Simulation summary

formula & space group & method & result \\
\hline
Mg4(CN2)N2 & Pnma & r2SCAN meta-GGA & n(C 2p) per atom summed over filled states 2.0; occupied C 2p band centre relative to the VBM -6.87 eV; n(N 2p) per atom summed over filled states 4.6; occupied N 2p band centre relative to the VBM -3.12 eV \\
Cs2Cu2NbTe4 & C222 & r2SCAN+rVV10 & DOS at E$_{F}$ 0.23 per eV per atom \\